| Compound | Symmetry | Theory | Result |
|---|---|---|---|
| C$_{17}$H$_{18}$O$_{4}$S | P2$_{1}$, monoclinic | r2SCAN+rVV10 shifted to the HSE06 gap | long-wavelength refractive index 1.73; electronic dielectric constant 2.99; n at 589 nm 1.76; long-wavelength birefringence 0.190; birefringence (λ = 589 nm) 0.216; Abbe number V$_{d}$ 27 |
| LiSrBiS$_{3}$ | P2$_{1}$/m, monoclinic | r2SCAN shifted to the HSE06 gap with spin–orbit coupling | long-wavelength refractive index 2.74; electronic dielectric constant 7.53; n at 589 nm 3.25; long-wavelength birefringence 0.119; birefringence (λ = 589 nm) 0.296; direct absorption edge (α = 1 μm⁻¹) 1.95 eV |
| tellurium tetrafluoride (TeF$_{4}$) | C2/c, monoclinic | r2SCAN+rVV10 shifted to the HSE06 gap | long-wavelength refractive index 1.59; electronic dielectric constant 2.54; n at 589 nm 1.61; long-wavelength birefringence 0.142; birefringence (λ = 589 nm) 0.151; Abbe number V$_{d}$ 45 |
| BiInS$_{3}$ | Ama2, orthorhombic | r2SCAN+rVV10 shifted to the HSE06 gap | long-wavelength refractive index 2.94; electronic dielectric constant 8.65; n at 589 nm 3.32; long-wavelength birefringence 0.102; birefringence (λ = 589 nm) 0.170; direct absorption edge (α = 1 μm⁻¹) 2.41 eV |